Calculated properties

r2SCAN meta-GGA gives ScTiCN (R3m) a cell volume per atom of 10.8 A^3/atom. r2SCAN meta-GGA predicts that Sc2NS (No. 194) has a cell volume per atom of 14.3 A^3/atom. r2SCAN+rVV10 predicts that strontium bromoiodide (No. 62) has a cell volume per atom of 33.0 A^3/atom. r2SCAN+rVV10 predicts that EuZnIn3 (No. 107) has a cell volume per atom of 24.6 A^3/atom.